1. gaseous Ni(OH)(Me-amd), name: (N,N'-dimethylacetamidinato)(hydroxo)nickel: ωB97M-V without VV10//ωB97X-D3(BJ) dipole moment 4.22 D
2. isolated neutral Ne–Ru atom pair, lowest-energy state found, μ > 0 for Ru(δ+) polarity: scalar-relativistic r2SCAN dipole moment (0.5 Å apart) -0.51 D, dipole moment (0.6 Å apart) 0.12 D, dipole moment (0.7 Å apart) -0.67 D, dipole moment (0.8 Å apart) -2.06 D, dipole moment (0.9 Å apart) -3.09 D, dipole moment (1 Å apart) -3.40 D
3. isolated neutral Zn–I atom pair, lowest-energy state found, μ > 0 for I(δ+) polarity: scalar-relativistic r2SCAN dipole moment (2.2 Å apart) -0.99 D, dipole moment (2.4 Å apart) -1.76 D
4. an isolated pair of neutral V and Xe atoms, lowest electronic state found, positive if the Xe end is positive: scalar-relativistic r2SCAN dipole moment (1.3 Å apart) -0.60 D, dipole moment (1.4 Å apart) -1.24 D, dipole moment (1.5 Å apart) -1.26 D, dipole moment (1.6 Å apart) -1.07 D, dipole moment (1.8 Å apart) -0.48 D, dipole moment (2 Å apart) 0.33 D
5. an isolated pair of neutral Si and Ba atoms, lowest electronic state found, positive if the Ba end is positive: scalar-relativistic r2SCAN dipole moment (0.6 Å apart) 2.56 D, dipole moment (0.7 Å apart) 3.13 D, dipole moment (0.8 Å apart) 4.65 D, dipole moment (0.9 Å apart) 5.30 D, dipole moment (1 Å apart) 4.99 D, dipole moment (1.1 Å apart) 3.62 D
6. gaseous SeH(nPr): PBE0-D3(BJ) dipole moment 1.62 D, HOMO energy -6.44 eV, theoretical HOMO-LUMO gap 6.06 eV, zero-point energy 267.6 kJ/mol, standard entropy at 298 K 335 J/(mol K), harmonic wavenumber of the strongest infrared band 3120 cm-1
7. gaseous ReCl3, name: rhenium trichloride: ωB97M-V without VV10//ωB97X-D3(BJ) dipole moment 0.92 D
8. gaseous Ir(SiCl3)(CO)2: ωB97X-D3(BJ) dipole moment 0.84 D
9. gaseous AsH(NMe2), name: (dimethylamido)hydridoarsenic: ωB97M-V without VV10//ωB97X-D3(BJ) dipole moment 1.51 D
10. an isolated pair of neutral La and Lu atoms, lowest electronic state found, positive if the Lu end is positive: scalar-relativistic r2SCAN dipole moment (0.4 Å apart) -0.30 D, dipole moment (0.45 Å apart) 5.45 D, dipole moment (0.5 Å apart) 1.20 D, dipole moment (0.6 Å apart) -3.28 D, dipole moment (0.7 Å apart) -4.29 D, dipole moment (0.8 Å apart) -6.43 D
11. gaseous SiH3(NiPr2): PBE0-D3(BJ) dipole moment 1.33 D, HOMO energy -6.21 eV, theoretical HOMO-LUMO gap 5.99 eV, zero-point energy 578.1 kJ/mol, standard entropy at 298 K 434 J/(mol K), harmonic wavenumber of the strongest infrared band 972 cm-1
12. gaseous Ni(MeCp)(allyl): PBE0-D3(BJ) dipole moment 0.45 D, HOMO energy -5.46 eV, theoretical HOMO-LUMO gap 4.66 eV, zero-point energy 479.6 kJ/mol, standard entropy at 298 K 417 J/(mol K), harmonic wavenumber of the strongest infrared band 810 cm-1